Simulation summary

AuSbS2 in C2/c / DFT-PBE / Au-site bond distance averaged over the first neighbor shell 2.665 angstrom